Computed values

HCOOH(a) → CHOH(a) + O(a) on the Mo(110) surface with a preadsorbed fluorine density of 7.1 atoms/nm² (in-plane cell area 1.12 nm²) was studied in harmonic transition-state theory on rev-vdW-DF2 (remark: this method missed its lab check on clean surfaces' barriers; the barrier may be too high, as the path starts above the reactants' lowest state; the layer rearranges into a higher form than its reference, and a lower one may exist; any barrier to entering the layer is left out), where its common logarithm of the reaction probability per surface collision from the gas phase at 300 °C, layer blocking not included equals 0.0.